Calculated properties

compound; system; functional; remark; Gibbs energy of the product complex relative to the separated reactants (25 °C) [kJ/mol]
the aqueous cleavage of the In-As bond of In(OH)2(H2O)-AsH2 (a cluster model of InAs) by HBr; 3 further explicit waters, etchant at 1 mol/L, its parts already together, a path on which the metal first binds the new group; PBE0-D3(BJ)/SMD//B3LYP-D4; "this method missed its lab check; includes the metal's uptake of water; the metal may hold too few waters"; -6.5
the aqueous cleavage of the Ge-Ge bond of Ge(GeH3)(OH)2-GeH3 (a cluster model of germanium) by OH⁻; 1 further explicit water, etchant at 1 mol/L, associative path; ωB97M-V/C-PCM//B3LYP-D4; "this method missed its lab check; with so few waters the separated reactants lie too high, so the etchant seems too reactive"; -19.1
Sn-O bond breaking in Sn(CH3)2(OH)-OSn(OH)2CH3 by aqueous HF2⁻, as a cluster model of a tin-oxo resist; 3 further explicit waters, etchant at 1 mol/L, a path on which the metal first binds the new group; r²SCAN-D4/SMD//B3LYP-D4; "this method missed its lab check; includes the metal's uptake of water; the metal may hold too few waters; forms with a further bridge, which can be much lower, were left out"; -35.8
Si–O bond breaking by H2O in the presence of assisting H3PO4 in aqueous solution for Si(C2H5)(OH)2–OSiH3, a cluster model of a low-k film or silane monolayer; 3 further explicit waters, etchant at 1 mol/L, associative path; LC-ωPBE-D3(BJ)/SMD//B3LYP-D4; this method missed its lab check; 38.0
O–O-preserving pathway for Hf–N cleavage by H2O2(aq) in a HfF3-NH2 cluster representing the oxidized surface of hafnium nitride; 3 further explicit waters, etchant at 1 mol/L, a path on which the metal first binds the new group; ωB97M-V/C-PCM//B3LYP-D4; "this method missed its lab check; includes the metal's uptake of water; the metal may hold too few waters"; -190.7
aqueous-phase Al–F scission of AlF2(H2O)3-F by HF; 3 further explicit waters, etchant at 1 mol/L, a path on which the metal first binds the new group; r²SCAN-D4/SMD//B3LYP-D4; this method missed its lab check; -15.4
H3PO4-induced Ga–O bond scission in Ga(OH)2(H2O)-OSi(OH)3 (a cluster representing gallium silicate) in water; 3 further explicit waters, etchant at 1 mol/L, a path on which the metal first binds the new group; ωB97M-V/SMD//B3LYP-D4; "this method missed its lab check; includes the metal's uptake of water; the metal may hold too few waters; forms with a further bridge, which can be much lower, were left out"; -26.6
OH⁻-induced Si–Si cleavage of SiH(SiH3)2-SiH3 in water (cluster model for Si); 6 further explicit waters, etchant at 1 mol/L, associative path; r²SCAN-D4/SMD//B3LYP-D4; this method missed its lab check; -53.1
wet-etch step in which HF in water breaks the In-P bond of the InP cluster model In(OH)2(H2O)-PH2; 4 further explicit waters, etchant at 1 mol/L, a path on which the metal first binds the new group; PBE0-D3(BJ)/SMD//B3LYP-D4; "this method missed its lab check; includes the metal's uptake of water; the metal may hold too few waters"; 12.4
HF-mediated Si–O bond scission in aqueous Si(OH)3-OSn(OH)3 (a molecular model of tin silicate); 3 further explicit waters, etchant at 1 mol/L, associative path; PBE0-D3(BJ)/SMD//B3LYP-D4; "this method missed its lab check; includes the metal's uptake of water; the metal may hold too few waters; forms with a further bridge, which can be much lower, were left out"; -34.9
aqueous cleavage of the Si-O bond of Si(CH3)(OCH3)(CH2OC(O)(C(CH3)(=CH2)))-OCH3 by acid hydrolysis with H3O⁺; 3 further explicit waters, etchant at 1 mol/L, associative path; r²SCAN-D4/SMD//B3LYP-D4; this method missed its lab check; 14.7
aqueous cleavage of the Si-O bond of Si(OH)3-OSO2OH (a cluster model of SiO2 in sulfuric acid) by HO2⁻ (keeping its O-O bond); 3 further explicit waters, etchant at 1 mol/L, associative path; ωB97M-V/SMD//B3LYP-D4; this method missed its lab check; -121.5
the aqueous cleavage of the Ge-Si bond of Ge(OH)3-SiH3 (a cluster model of SiGe) by NH2O⁻; 3 further explicit waters, etchant at 1 mol/L, associative path; PBE0-D3(BJ)/SMD//B3LYP-D4; this method missed its lab check; -15.9
reaction of Si(OH)F2–OSiH3 (model compound for SiO2) with H3PO4 and the H3O⁺ ion that cleaves the Si–O linkage in water; 3 further explicit waters, etchant at 1 mol/L, its parts already together, associative path; ωB97M-V/SMD//B3LYP-D4; this method missed its lab check; 47.6
hydrolysis of the Si-Si bond in Si(OH)3-SiH2F (a cluster model of silicon) in aqueous solution; 3 further explicit waters, in pure water, associative path; ωB97M-V/C-PCM//B3LYP-D4; this method missed its lab check; -108.5
the aqueous cleavage of the Si-Si bond of SiH2(OH)-SiH3 (a cluster model of silicon) by OH⁻ with N(CH3)4⁺; 3 further explicit waters, etchant at 1 mol/L, its parts already together, associative path; ωB97M-V/C-PCM//B3LYP-D4; this method missed its lab check; -119.3
aqueous cleavage of the Si-B bond of SiH2(OH)-BH3⁻ (a cluster model of boron-doped silicon) by F⁻ with NH4⁺; 3 further explicit waters, etchant at 1 mol/L, its parts already together, direct path with no adduct; ωB97M-V/SMD//B3LYP-D4; this method missed its lab check; -65.5
the aqueous cleavage of the W-O bond of WO2(OH)-OWO2OH (a cluster model of WO3) by F⁻; 4 further explicit waters, etchant at 1 mol/L, a path on which the metal first binds the new group; ωB97M-V/SMD//B3LYP-D4; "this method missed its lab check; includes the metal's uptake of water; the metal may hold too few waters; forms with a further bridge, which can be much lower, were left out"; -62.1
the aqueous cleavage of the Sc-O bond of ScF2(H2O)-OSc(OH)2(H2O) (a cluster model of Sc2O3) by H2O2 (keeping its O-O bond); 3 further explicit waters, etchant at 1 mol/L, a path on which the metal first binds the new group; PBE0-D3(BJ)/SMD//B3LYP-D4; "this method missed its lab check; includes the metal's uptake of water; the metal may hold too few waters; forms with a further bridge, which can be much lower, were left out"; -51.7
Si-N cleavage reaction in silicon nitride wet etching by aqueous H2PO4⁻ (model cluster Si(NHSiH3)2(NH2)-NHSiH3); 3 further explicit waters, etchant at 1 mol/L, associative path; PBE0-D3(BJ)/SMD//B3LYP-D4; this method missed its lab check; -24.2
OH⁻-mediated Ge–Si bond scission in the SiGe model cluster Ge(SiH3)(OH)2-SiH3 in water; 6 further explicit waters, etchant at 1 mol/L, associative path; LC-ωPBE-D3(BJ)/SMD//B3LYP-D4; this method missed its lab check; -22.9
attack of aqueous F⁻, accompanied by NH4⁺, on SiCN (modeled by the Si(CH3)(OH)2-NHSiH3 cluster) with rupture of the Si–N bond; 3 further explicit waters, etchant at 1 mol/L, its parts already together, associative path; ωB97M-V/SMD//B3LYP-D4; this method missed its lab check; -6.3
aqueous cleavage of the Si-C bond of SiF3-CH=CH2 (a cluster model of a low-k film, as made or after a plasma) by water; 3 further explicit waters, in pure water, associative path; ωB97M-V/C-PCM//B3LYP-D4; this method missed its lab check; -63.9
InCl2(H2O)–SbH2 + H2O (aqueous In–Sb cleavage, InSb cluster model); 3 further explicit waters, in pure water, hydrolysis; ωB97M-V/SMD//B3LYP-D4; "this method missed its lab check; includes the metal's uptake of water; the metal may hold too few waters"; 56.8
the aqueous cleavage of the Si-Si bond of SiH(OH)2-SiH3 (a cluster model of silicon) by NH2O⁻; 3 further explicit waters, etchant at 1 mol/L, associative path; LC-ωPBE-D3(BJ)/SMD//B3LYP-D4; this method missed its lab check; -110.4